* MnP-type FeP in Pnma, +3% biaxial strain in the (010) plane, other dimensions held: vdW-DF-C09 (remark: doubtful) density of states within about 0.2 eV of the Fermi energy 0.209 states/eV per atom